{"formula": "orthorhombic ordered In0.6Al0.4P0.8As0.2", "sg": "No. 44", "case": "(010) surface plane, film 8.1 angstroms in thickness", "xc": "PET-MAD-S 1.6 (machine-learned potential)", "surface energy [J/m²]": 0.77}